bulk MgO in Fm-3m, etch reaction MgO(s) + 2 Hdmae(g) → Mg(dmae)2(g) + H2O(g) (dmae = 2-dimethylaminoethoxide); r2SCAN+rVV10; overall reaction energy per removed atom 1.76 eV
fluorinated monoclinic HfO2(-111), with 18.3 F per nm², C atom (bonded to 4 C) of intact adsorbed dicobalt hexacarbonyl tert-butylacetylene, coverage 0.76 per nm²; r2SCAN on r2SCAN+rVV10 geometries (remark: the surface is metastable, as it has a lower form; a bond of the surface opens); ground-state Bader charge of C 0.15 e
hydroxylated α-cristobalite SiO2(101) (single silanols, 4.9 OH/nm²), band of the antisymmetric Si-O stretch of O bonded to La and two Si (one mode per cell) at the reacting site after the step La-O-H* + HfCl4 → La-O-HfCl3* + HCl (earlier: LaCp3 binds at O-H and loses Cp as CpH, then H2O replaces the grafted group's Cp with OH, releasing CpH (twice)), simulation cell of 1.6 nm²; rev-vdW-DF2 (remark: not checked against measurements; the product may have lower forms); IR band intensity per simulation cell (electric field along the surface normal) 260 km/mol
CuAu-ordered GaAlAs2 in P-4m2, Ce on Ga's site, an ordered alloy; r²SCAN; minimum Ce–As interatomic distance in charge state +1 2.72 Å; Δr(Ce) from the lattice site, q = +1 0.96 Å; minimum Ce–As interatomic distance in charge state 0 2.81 Å; Δr(Ce) from the lattice site, q = 0 0.17 Å
(2×1)-reconstructed Si(100) surface with each dimer atom capped by one Cl, Ta atom (in F5Ta; bonded to 5 F, and to Cl of the surface) of reacted TaF5 (turned into ClF5Ta (with Cl from the slab, on Si)), areal coverage of 0.85 per square nanometer; HSE06 ΔSCF on r2SCAN+rVV10 geometries (remark: not checked against measurements; other products may be lower; less sure, as electrons probably drifted into a level that the hole pulls down; less sure for a transition metal in a compound); shift in Ta 4f7/2 core ionisation energy relative to tantalum attached to 5 F in TaF5 gas -2.52 eV
4H-SiC in P63mc, Al on Si's site next to Al on Si's site, in its lowest form at each charge; DD-r2SCAN (remark: the pair may not be bound; not checked against measurements); relaxation volume for q = -2, EF at the VBM 7.8 Å^3; relaxation volume (charge state -2, electron reservoir at the CBM) 6.8 Å^3; biaxial strain coefficient of the formation energy ((001) plane, tensile strain positive) in charge state -2, Fermi energy at the valence-band maximum -153 meV/%; strain derivative of the defect formation energy for uniaxial stress along [100] (tensile strain positive), charge state -2, EF at the VBM, minimum over defect orientations -62 meV/%; maximum strain derivative of the defect formation energy over orientations, uniaxial tension along [100], charge state -2, Fermi level at the VBM -59 meV/%
Ge(100)-(2×1) slab with one OH at the same end of every dimer in a row and one H at the opposite end, Si atom (in C4H12NSi; bonded to 2 H and N, and to O of the surface) of the adsorbed product of the step O-H* + SiH2(NEt2)2 → O-SiH2(NEt2)* + HNEt2, areal coverage of 0.78 per square nanometer; PBEsol ΔSCF on r2SCAN+rVV10 geometries (remark: its lab check passed, but had no case like this; the product may have lower forms); Si 2p3/2 binding energy (referenced to the vacuum level of the adsorbate-free surface, calibrated to one measured line) 105.76 eV